{"formula": "monoclinic HfO₂", "sg": "P2₁/c, monoclinic", "case": "Nb(Hf)–S(O) pair, charge 0, spin 1/2, on the O site with 3 Hf at a mean 2.08 Å, about C1 symmetry, nucleus: O with 2 Hf at 2.07 to 2.08 Å and 1 Nb at 2.09 Å, 2.09 Å from the atom with the most spin", "xc": "hybrid DFT (HSE06)", "isotropic part of the ¹⁷O hyperfine tensor [MHz]": 2.50, "¹⁷O anisotropic HFCC A_aniso (A∥ = A_iso + 2A_aniso) [MHz]": -4.23, "local spin population from Voronoi analysis [electrons]": 0.038, "local p-channel spin population (PAW-sphere projection) [electrons]": 0.009}